Calculations on Rb2RhCl4F (P4/mmm) with r2SCAN+rVV10 with independent particles and HSE06's gap, at long wavelengths yield a long-wavelength birefringence in the independent-particle approximation of 0.165 and a n(0) (IPA) of 1.74.

Calculations on tetragonal Zn<sub>4</sub>TeS<sub>3</sub> (I-42m) (no spin) with r²SCAN yield a ΔH<sub>f</sub> of -0.84 eV atom⁻¹.

Experimentally, CdSiAs2 (I-42d) has a formation enthalpy of -74.5 kJ/mol. Calculations on CdSiAs2 (P-4m2) with r2SCAN+rVV10 yield a ΔH<sub>f</sub> of -0.09 eV atom⁻¹.

Calculations on ZrTeCl2 (Imm2) with r2SCAN+D4 yield a magnetic moment per atom of 0.00 μB/atom.

Calculations on triclinic NbP<sub>5</sub>O<sub>15</sub> (P1) with r²SCAN yield a ΔH<sub>f</sub> of -2.28 eV atom⁻¹.

With r²SCAN, we obtain for TaRh2B2 (P31) a root-mean-square Fermi speed ⟨v_F²⟩^(1/2) of 1.74 10⁵ m/s.

Calculations on tetragonal Co<sub>2</sub>NiBe<sub>5</sub> (I4/mmm) with r²SCAN yield a magnetic moment per atom of 0.00 μB/atom.

Calculations on tetragonal CdClF (P4/nmm) with HSE06 yield a ΔH<sub>f</sub> of -1.68 eV atom⁻¹.